Chevrel-phase NpMo6Se8 (R-3): theory against experiment

Lattice constant a: calculated: PBEsol 9.25 Å | lab: 9.45 Å (rhombohedral, hexagonal axes)
Lattice constant c: calculated: PBEsol 11.85 Å | lab: 11.91 Å (rhombohedral, hexagonal axes)